{"compound": "bulk Janus 3R-MoSSe", "system": "atomically thin sheet, 2 layers", "method": "DFT (LDA)", "remark": "doubtful", "conduction band minimum below the vacuum level [eV]": 5.10}
{"compound": "Pb5S4Se", "space_group": "C2/m", "system": "(010) surface plane, 8.6 Å film", "method": "rSCAN", "conduction band minimum below the vacuum level [eV]": 3.31}
{"compound": "SnGeO4", "space_group": "P-421m", "system": "(001) surface plane, 18.3 Å film", "method": "DFT-r2SCAN", "conduction band minimum below the vacuum level [eV]": 5.51}
{"compound": "GeSb2Te4", "system": "atomically thin sheet", "method": "DFT-PBE", "conduction band minimum below the vacuum level [eV]": 4.15}